Calculated properties

We ran GFN1-xTB (tight binding) on trigonal GaAlInP3 (P3m1, No. 156) (P3m1 ordered phase, 50% dissimilar pairs) and found that its relative energy vs. the P3m1 ordering with 33% heteroatomic pairs is -4.167 meV per atom.

When hexagonal MgZn2O3 (P6_3mc, No. 186) is calculated with MACE-MPA-0 (machine-learned potential), the relative energy vs. the P3m1 ordering with 33% heteroatomic pairs is 1.032 meV per atom.